DFT results

Crystal  Space group  Case  Theory  Remark  Result
In3P2Sb  I-4m2  -  DFT (PBEsol)  -  highest zone-centre vibration of the computed cell 310.6 cm⁻¹
ordered In₀.₅Al₁.₅O₃  Cm, #8  -  MACE-MPA-0 (machine-learned potential)  -  highest zone-centre vibration of the computed cell 826.0 cm⁻¹
Na2Sb2SeS3  Pm  -  PET-OMat-S (machine-learned potential)  -  highest zone-centre vibration of the computed cell 249.5 cm⁻¹; energy of mixing from NaSbSe2 and NaSbS2 in the R-3m structure 3.980 meV/atom
La₂Si₂O₇  C2/m, #12  -  MACE-MPA-0 (machine-learned potential)  -  highest zone-centre vibration of the computed cell 991.0 cm⁻¹
BaCuAuP₄  Fdd2, #43  -  MACE-MPA-0 (machine-learned potential)  -  highest zone-centre vibration of the computed cell 362.3 cm⁻¹; energy of mixing from BaAu2P4 and BaCu2P4 in the Fddd structure 1.006 meV/atom
ordered GaTe₀.₅S₀.₅  -  2D form  PET-MAD-S 1.6+D3(BJ) (machine-learned potential)  -  highest zone-centre vibration of the computed cell 333.9 cm⁻¹
Rb₃Tl₂AgO₂S  P4̄m2, #115  -  MACE-MPA-0 (machine-learned potential)  -  highest zone-centre vibration of the computed cell 511.0 cm⁻¹
Ag₂CuAu₃I₈  C2, #5  -  SevenNet-l3i5 (machine-learned potential)  -  highest zone-centre vibration of the computed cell 151.1 cm⁻¹; energy of mixing from AgCu2I4 and AgAu2I4 in the I-4 structure 0.001 meV/atom
BaMgIn₂Ga₂  P3̄m1, #164  -  MACE-MPA-0 (machine-learned potential)  -  highest zone-centre vibration of the computed cell 160.5 cm⁻¹; energy of mixing from BaMgGa4 and BaMgIn4 in the P6/mmm structure 13.32 meV/atom
Y₂Ga₆As₇N  Amm2, #38  -  PET-MAD-S 1.6 (machine-learned potential)  -  highest zone-centre vibration of the computed cell 586.1 cm⁻¹
Rb₂ZrBr₅Cl  I4mm, #107  -  DFT (PBEsol)  -  highest zone-centre vibration of the computed cell 302.5 cm⁻¹; energy of mixing from Rb2ZrBr6 and Rb2ZrCl6 in the Fm-3m structure 1.557 meV/atom
Rb6Li2Ag4BiSb3  Cm  -  MACE-MPA-0 (machine-learned potential)  doubtful: it relaxed to a cell whose proportions differ from the given one's by over 8%  highest zone-centre vibration of the computed cell 221.8 cm⁻¹; energy of mixing from Rb3LiAg2Bi2 and Rb3LiAg2Sb2 in the Pm structure 0.167 meV/atom
CdHg₂C₃N₆  C2/m, #12  -  DFT (PBEsol)  -  highest zone-centre vibration of the computed cell 1990 cm⁻¹
ordered K₀.₂₅Na₁.₇₅O  P3m1, #156  -  DFT (PBEsol)  -  highest zone-centre vibration of the computed cell 396.6 cm⁻¹; energy of mixing from Na2O and K2O in the P-3m1 structure -2.345 meV/atom
Y2Sn3Si  C2221  -  PET-OMAD-S (machine-learned potential)  -  highest zone-centre vibration of the computed cell 325.3 cm⁻¹
V₃FeMn₂Ge₂N₂  Fmm2, #42  -  SevenNet-0 (machine-learned potential)  -  highest zone-centre vibration of the computed cell 576.2 cm⁻¹
MgCu₂GeO₄  I4̄, #82  -  SevenNet-0 (machine-learned potential)  -  highest zone-centre vibration of the computed cell 653.7 cm⁻¹
ordered Al₀.₂₅In₀.₂₅Ga₀.₅As  P4̄2m, #111  -  DFT (PBEsol)  -  highest zone-centre vibration of the computed cell 348.4 cm⁻¹; energy of mixing from AlGa3As4 and AlIn3As4 in the P-43m structure 11.85 meV/atom
Nb₃Co  Pm3̄n, #223  -  BEEF-vdW  -  highest zone-centre vibration of the computed cell 313.7 cm⁻¹; Poisson's ratio (Hill average) 0.307; longitudinal speed of sound in a polycrystal 5.922 km/s; transverse speed of sound in a polycrystal 3.123 km/s; elastic Debye temperature 409.1 K
BaPbRu₂O₆  P3m1, #156  -  MACE-MPA-0 (machine-learned potential)  -  highest zone-centre vibration of the computed cell 599.8 cm⁻¹
Cs4Bi2O5  Cm  -  MACE-MPA-0+D3(BJ) (machine-learned potential)  -  highest zone-centre vibration of the computed cell 596.4 cm⁻¹
In₂MnTi₂S₆  C2/m, #12  -  SevenNet-l3i5 (machine-learned potential)  -  highest zone-centre vibration of the computed cell 294.6 cm⁻¹
CuAg₃Hg₂Si₂Se₄Te₄  C2, #5  -  MACE-MPA-0+D3(BJ) (machine-learned potential)  -  highest zone-centre vibration of the computed cell 363.2 cm⁻¹; energy of mixing from Cu2HgSiSe2Te2 and Ag2HgSiSe2Te2 in the Aem2 structure -6.733 meV/atom
ordered CaAgTeI₀.₂₅Cl₀.₇₅  Cm, #8  -  SevenNet-l3i5+D3(BJ) (machine-learned potential)  -  highest zone-centre vibration of the computed cell 217.8 cm⁻¹